According to DFT-PBE, neutral V(H) (site 1 of 2) in CuH2AsO4 in Pna21, no. 33 (32-atom host supercell) has a total magnetization of the cell of 1 μB and a largest on-site spin moment of 0.257 μB.

At the DFT-PBE level, Cl(O) (site 4 of 4) in Ba2SrHf3O9 in Cmmm, no. 65 (on 1 of 18 sublattice sites) (remark: doubtful) shows a total magnetization of the cell of 0.163 μB and a largest on-site spin moment of 0.008 μB.

At the DFT-PBE level, Hg(Al) in calcite-type aluminum orthoborate in R-3c, no. 167 (on 1 of 8 sublattice sites) shows a total magnetization of the cell of 0.998 μB and a largest on-site spin moment of 0.191 μB.

According to DFT-HSE06, Ge(P) (site 3 of 3) in Ga4Al2P3As3 in P3m1, no. 156 (on 1 of 9 sublattice sites) (remark: doubtful) has a total magnetization of the cell of 0.000 μB and a largest on-site spin moment of 0.000 μB.

At the PBE+D3 level, I(Se) (site 1 of 3) in ordered In0.25Ga0.75Se0.75S0.25 in P3m1, no. 156 (on 1 of 12 sublattice sites) (remark: doubtful: the moment doesn't fit the electron count, so bands are partly filled on this k-mesh) shows a total magnetization of the cell of 0.558 μB and a largest on-site spin moment of 0.083 μB.

At the DFT-r2SCAN level, O substituting for N in willemite-II Si3N4 in I-43d (6.25% O) (remark: doubtful) shows a total magnetization of the cell of 0.343 μB and a largest on-site spin moment of 0.020 μB.

According to r²SCAN+D3(BJ), Sb(Te) (site 1 of 2) in ordered AlTe0.5Se0.5 in P3m1, no. 156 (on 1 of 8 sublattice sites) (remark: doubtful) has a total magnetization of the cell of 0.333 μB and a largest on-site spin moment of 0.027 μB.

At the DFT-PBE level, neutral V(Sc) (site 1 of 2) in Sc4InGaN6 in C2/m, no. 12 (24-atom host supercell) (remark: doubtful) shows a total magnetization of the cell of 0.053 μB and a largest on-site spin moment of 0.029 μB.

At the DFT-PBEsol level, Sn(Cd) (site 2 of 3) in ordered Cd0.5Zn0.5O in P3m1, no. 156 (dopant: Sn, 11.1%) (remark: doubtful) shows a total magnetization of the cell of 0.160 μB and a largest on-site spin moment of 0.030 μB.

According to DFT-PBE, Sc(W) in ordered W0.5Mo0.5Se2 in P-6m2, no. 187 (on 1 of 4 sublattice sites) (remark: doubtful) has a total magnetization of the cell of 0.179 μB and a largest on-site spin moment of 0.041 μB.

At the DFT-PBEsol level, Ge(P) (site 1 of 2) in In3P2As in P3m1, no. 156 (dopant: Ge, 12.5%) (remark: doubtful) shows a total magnetization of the cell of 0.166 μB and a largest on-site spin moment of 0.021 μB.

According to DFT-PBEsol, Fe(Pt) in cooperite (platinum monosulfide) (on 1 of 16 sublattice sites) has a total magnetization of the cell of 1.998 μB and a largest on-site spin moment of 1.967 μB.

At the DFT-PBE level, neutral V(Ga) (site 3 of 3) in ordered Ga1.5Al0.5S3 in Cm, no. 8 (30-atom host supercell) shows a total magnetization of the cell of 1 μB and a largest on-site spin moment of 0.195 μB.

At the DFT-PBE level, As(Se) (site 2 of 2) in a sheet of Al6Te2SSe3 (on 1 of 9 sublattice sites) shows a total magnetization of the cell of 1 μB and a largest on-site spin moment of 0.214 μB.

According to DFT-PBEsol, Zr(Ta) in ordered LiTa0.5Nb0.5O3 in R3, no. 146 (on 1 of 4 sublattice sites) (remark: doubtful) has a total magnetization of the cell of 1 μB and a largest on-site spin moment of 0.082 μB.

According to DFT-PBEsol, C(N) (next to 1 Ge) in magnesium germanium nitride (MgGeN2) in P3m1, no. 156 (biaxially strained by +1.6% in the ordered crystal's own (0001) plane, 1 out of 18) has a total magnetization of the cell of 1.074 μB and a largest on-site spin moment of 0.357 μB.

According to DFT-PBEsol, Pb(Ga) in MgScGaO4 in R3m, no. 160 (on 1 of 4 sublattice sites) (remark: doubtful) has a total magnetization of the cell of 0.099 μB and a largest on-site spin moment of 0.020 μB.

According to DFT-PBEsol, a neutral Cl vacancy (6-fold site) in Na6MnCl8 in Fm-3m (30-atom cell) (remark: doubtful) has a total magnetization of the cell of 9 μB.

At the DFT-PBE level, a neutral H interstitial in wurtzite AlN in P63mc (36-atom cell) shows a total magnetization of the cell of 1 μB and a largest on-site spin moment of 0.431 μB.

According to DFT-r2SCAN, Ag substituting for Co in H2CoO2 in C2/m (1 in 6) (remark: doubtful: the moment doesn't fit the electron count, so bands are partly filled on this k-mesh) has a total magnetization of the cell of 3.246 μB and a largest on-site spin moment of 2.707 μB.

According to r²SCAN+D3(BJ), neutral Bi(Ti) (6-fold site) in NBT (NaBiTi2O6) in R3, no. 146 (40-atom host supercell) has a total magnetization of the cell of 1 μB and a largest on-site spin moment of 0.146 μB.

According to PBE+D3(BJ), I(Se) (site 3 of 3) in ordered WS0.5Se1.5 in P-6m2, no. 187 (on 1 of 18 sublattice sites) (remark: doubtful) has a total magnetization of the cell of 0.190 μB and a largest on-site spin moment of 0.030 μB.

At the DFT (LDA) level, La substituting for Ba in rock-salt BaS in Fm-3m (6.25% La) (remark: doubtful) shows a total magnetization of the cell of 0.000 μB and a largest on-site spin moment of 0.000 μB.

According to DFT-PBE, neutral V(Zr) in anatase-type zirconium oxide (30-atom host supercell) has a total magnetization of the cell of 4 μB and a largest on-site spin moment of 0.572 μB.

At the DFT-PBE level, Se(Cl) in lithium chloride (LiCl) in Immm, no. 71 (1-in-27 doping, with +1.5% equibiaxial strain parallel to (110)) shows a total magnetization of the cell of 1 μB and a largest on-site spin moment of 0.840 μB.

According to WC, W substituting for Ti in vacancy-ordered double perovskite Rb2TiCl6 in Fm-3m (1 in 4) has a total magnetization of the cell of 2 μB and a largest on-site spin moment of 1.267 μB.

At the DFT-r2SCAN level, P substituting for O in stishovite (SiO2) in P42/mnm (1 in 16) shows a total magnetization of the cell of 0.999 μB and a largest on-site spin moment of 0.440 μB.

According to MS2, a neutral P vacancy (site 2 of 5) in Al6P5As in P3m1 (48-atom cell) (remark: doubtful: the moment doesn't fit the electron count, so bands are partly filled on this k-mesh) has a total magnetization of the cell of 0.778 μB and a largest on-site spin moment of 0.055 μB.

According to PBE+D3, N substituting for O (site 3 of 3) in beta-Ga2O3 in C2/m (1 in 18) has a total magnetization of the cell of 1 μB and a largest on-site spin moment of 0.300 μB.

At the DFT-PBEsol level, N substituting for O in rutile TiO2 in P42/mnm (1 in 16) shows a total magnetization of the cell of 1 μB.

At the LAK level, a neutral N vacancy (site 3 of 4) in In3GaN4 in P3m1 (32-atom cell) (remark: doubtful) shows a total magnetization of the cell of 0.250 μB and a largest on-site spin moment of 0.039 μB.

According to DFT-PBEsol, neutral V(In) (site 1 of 2) in ScIn2AlO6 in R3, no. 146 (40-atom host supercell) has a total magnetization of the cell of 2.999 μB and a largest on-site spin moment of 0.422 μB.